First-principles data

r2SCAN+rVV10 run on surface-hydroxylated anatase TiO2(001) (4.7 OH_t/nm²), surface O atom (bonded to 2 Ti, and to Hf of the adsorbate; 1.4 Å below the adsorbate-free surface's top heavy atom) beside intact adsorbed Hf(OMe)4, areal coverage of 0.78 per square nanometer (remark: the real surface's full reconstruction is left out) finished: shortest O–Ti bond length = 1.83 Å, length of the longest oxygen–titanium bond = 2.03 Å, distance from surface O to the bonded Hf atom of the adsorbate = 2.18 Å